Calculated properties

crystal, system, functional, normal stress at 0% strain [GPa], normal stress at 3% strain [GPa], normal stress at 6% strain [GPa], normal stress at 9% strain [GPa], normal stress at 12% strain [GPa]
the Σ3 (111)[1-10] symmetric tilt grain boundary in fcc Ir, "pulled along its normal at 0 K with the lateral lattice held, 12-site bicrystal 2.7 Å across at its narrowest with boundaries 13 Å apart, 450 eV cutoff, strain counted from the clean bicrystal's length, tension positive", PBEsol, 0.3, 19.6, 33.8, 43.8, 50.3